Simulation summary

Crystal	Case	Functional	Remark	Initial-state Te 3d core-level binding energy shift relative to the pristine crystal, averaged over 3 atoms at 3.0 Å from the defect center (lower value of 2 inequivalent site types at that distance) [eV]	Te 3d BE shift vs. defect-free bulk in the initial-state approximation (single atom 3.0 Å from the defect centre, higher-valued of 2 environments at this distance) [eV]	Mean initial-state Cd 3d binding energy shift of 11 atoms at 4.7 Å from the defect centre, relative to the pristine crystal [eV]
CdTe	Sb substituting for Cd (Sb_{Cd}), charge state +1	r2SCAN meta-GGA	such values missed their lab check, which had only other elements	0.53	0.60	0.30